First-principles data

Formula	Space group	Case	Theory	Remark	Result
HfZr2Cu	P4/mmm	+0.8% biaxial strain in the (001) plane	optB88-vdW	-	mean atomic volume 20.0 Å³ per atom
CuPd5Zn2	No. 139	on the lattice of Pd5Au2Cu	r2SCAN meta-GGA	doubtful	density of states within about 0.2 eV of the Fermi energy 0.680 states/eV per atom
C2Ge2Mn3Ta	No. 156	-	DFT (PBEsol)	-	incompressibility 202 GPa
AgAu4Sn3	No. 25	+2% uniaxial strain along [001], other dimensions held	PET-OMat-S (machine-learned potential)	-	lowest optical-branch frequency at the BZ center (negative for an imaginary mode) 24.35 cm⁻¹
S4SnThTl2	No. 10	-	DFT (PBEsol)	doubtful	relative permittivity εr (electronic contribution, averaged over directions) 10.24; directionally averaged long-wavelength refractive index 3.199
Hf3Te2	I4/mmm	+4.5% uniaxial strain along [100]	r2SCAN+rVV10	-	mean atomic volume 25.1 Å³ per atom
Al2S8Zn5	No. 119	-	PET-OMat-S (machine-learned potential)	-	arithmetic mean of the Voigt and Reuss shear moduli 31.14 GPa; Hill-averaged Young's modulus 79.04 GPa; elastic modulus C11 102.8 GPa; elastic modulus C12 23.24 GPa; elastic modulus C13 45.14 GPa; elastic modulus C33 81.36 GPa
Nb4N5	I4/m	-0.8% biaxial strain in the (001) plane	r2SCAN meta-GGA	without LO-TO splitting	highest-frequency Γ mode without LO–TO splitting 672 cm⁻¹